Co2FeHf3 (P4/mmm) was studied in PET-OMat-S (machine-learned potential), where its bulk modulus K equals 149 GPa.